Calculated properties

Calculations on monoclinic Pt₃Si (compare: mixture) with BEEF-vdW against the same mixture relaxed again yield a BEEF-vdW energy relative to the mixture of competing phases of 29 meV/atom.
With BEEF-vdW against the same mixture relaxed again, we obtain for Ba₃Sc₂O₆ in I4/mmm (compare: mixture) a BEEF-vdW energy relative to the mixture of competing phases of -21 meV/atom.
With BEEF-vdW against the same mixture relaxed again, we obtain for Co3Ga2 in P4/mmm (compare: mixture) a BEEF-vdW energy relative to the mixture of competing phases of 26 meV/atom.